Calculations on a molybdenum interstitial in monoclinic HfO$_2$ (total spin moment of 1 μB in the +3 charge state and 2 μB in the +2 charge state, with a metastable structure in the +2 charge state) with r²SCAN yield a ΔQ (+3/+2) of 4.81 amu^½ Å and a maximum atomic displacement between charge states +3 and +2 of 0.32 Å.